Calculated properties

KCsH2Br4 (space group I422) by DFT-HSE06 → KHBr2–CsHBr2 mixing energy (I4/mcm endmembers as reference) 11.94 meV per atom